DFT results

When Mg_Al (site 1 of 3) in trigonal InGa₂Al₃N₆ (space group P3m1, no. 156) (11.1% Mg doping) is calculated with B3LYP, the theoretical largest gap near E_F is 2.198 eV and the theoretical gap between the highest occupied and lowest unoccupied levels is 0.000 eV.

When v_Si[0] (site 1 of 2) in tetragonal ordered Ge₀.₅Si₂.₅N₄ (space group I4̄, no. 82) (supercell of 56 atoms) is calculated with DFT-LDA, the average outward breathing displacement of the defect's nearest neighbours is 0.133 angstrom and the largest displacement of a host atom is 0.239 angstrom.

When Oᵢ[0] in hexagonal Nb₂CO (space group P6̄m2, no. 187) (36-atom supercell, elemental reference states) is calculated with MACE-MPA-0 (machine-learned potential), the energy of formation is -1.52 eV.

We ran GGA-PBEsol on the tetragonal LaAuAl₃ (100) surface (space group I4mm, no. 107) (8.7 Å thick) and found that its average nearest-neighbor distance is 2.694 angstrom, its slab thickness between the outermost nuclei is 6.793 angstrom and its shortest interatomic contact is 2.483 angstrom.

When Zr3Ti (space group Imm2) is calculated with GGA-PBE, the near-Fermi-level density of states (DOS, window half-width ≈ 0.4 eV) is 1.246 states/eV per atom, the ħω_p (directional average) is 3.606 eV, the (ρλ)_avg over directions is 13.37 10⁻¹⁶ Ω m² and the ΔE_mix vs. P63/mmc Zr and P63/mmc Ti is 41.95 meV/atom.

We ran rigid-ion Morse (force field) on the monoclinic ordered Sr₀.₂₅Ca₀.₇₅O (010) surface (space group C2/m, no. 12) (3.4 Å thick) and found that its surface energy γ is 1.25 J/m².

We ran GGA-PBE on Ag2As2S3Te3 (space group Cm) and found that its formation energy from the elements is 0.02 eV per atom.

We ran PBE0+D3(BJ)-ATM on the (11-20) surface of In5P4As (space group R3m) (8.5 Å film) and found that its CBM depth below vacuum is 3.52 eV.

When TiWRu2 (space group P4/mmm) is calculated with GGA-PBEsol, the formation energy from the elements is -0.27 eV per atom.

We ran MACE-MPA-0 (machine-learned potential) on the (010) surface of TaNbCN (space group Cm) (4.5 Å film) and found that its surface energy γ is 2.41 J/m².

We ran r²SCAN on the orthorhombic ordered Sn₀.₅Si₀.₅O₂ (010) surface (space group Cmmm, no. 65) (12.9 Å thick) and found that its CBM depth below vacuum is 5.37 eV.

We ran r²SCAN+rVV10 on trigonal MoVS₂Se₂ (space group P3m1, no. 156) and found that its near-Fermi-level density of states (DOS, window half-width ≈ 0.4 eV) is 0.144 states/eV per atom, its DOS spin polarization near E_F is -35.35 % and its maximum local spin moment is 0.983 μ_B.

We ran optB88-vdW on F_O (next to 2 Mg) in orthorhombic MgSn₄GeO₆ (space group Pmm2, no. 25) (site fraction 1/12) (remark: doubtful: it includes the strain energy of another functional's geometry) and found that its substitution energy is -0.70 eV.

We ran HSE06@PBE on the monoclinic InAlPAs (010) surface (space group Cc, no. 9) (4.1 Å thick) and found that its theoretical E_g (direct) is 2.707 eV.

When the ZrSi2-type hafnium disilicide (001) surface (5.5 Å thick) is calculated with PET-OMat-S (machine-learned potential), the surface energy γ is 1.61 J/m².

When Hg_S[0] (site 2 of 5) in triclinic ordered Hg₀.₄Zn₀.₆S (space group P1, no. 1) (30-atom supercell, elemental reference states) is calculated with WC (remark: doubtful: it includes the strain energy of another functional's geometry), the energy of formation is 5.27 eV.

We ran r²SCAN on MnP-type palladium monosilicide (space group Pnma, no. 62) and found that its near-Fermi-level density of states (DOS, window half-width ≈ 0.4 eV) is 0.254 states/eV per atom.

When Sn_Si[0] in tetragonal ordered Sn₀.₂Si₀.₈C (space group I4̄, no. 82) (supercell of 30 atoms) is calculated with GGA-PBEsol, the average outward breathing displacement of the defect's nearest neighbours is 0.201 angstrom and the largest displacement of a host atom is 0.211 angstrom.

When Nb2RuWO8 (space group P-1) is calculated with HSE, the theoretical E_g is 0.00 eV.

When the zircon-type yttrium vanadate (100) surface (3.6 Å thick) is calculated with GGA-PBEsol, the E_vac − E_VBM is 7.06 eV.

We ran GGA-PBE on the orthorhombic CsTlP₂S₆ (100) surface (space group Imm2, no. 44) (14.2 Å thick) and found that its theoretical E_g (direct) is 1.635 eV.

We ran r²SCAN on a (0001)-oriented slab of ordered Hf₀.₂₅Ti₀.₇₅ (roughly 9 Å in thickness, outermost Hf sites occupied by Al) and found that its near-Fermi-level density of states (DOS, window half-width ≈ 0.2 eV) is 1.003 states/eV per atom, its DOS spin polarization near E_F is -0.44 % and its maximum local spin moment is 0.872 μ_B.

We ran revPBE+D3 on the 6H-zinc monosulfide (101̄0) surface (4.3 Å thick) and found that its surface energy γ is 1.19 J/m².

When cubic ZrGeSi₄N₈ (space group F4̄3m, no. 216) is calculated with GGA-PBEsol, the average ε_∞ is 6.647, the long-wavelength refractive index n_∞ averaged over polarisation directions is 2.578 and the linear birefringence (e-ray index minus o-ray index) is 0.000.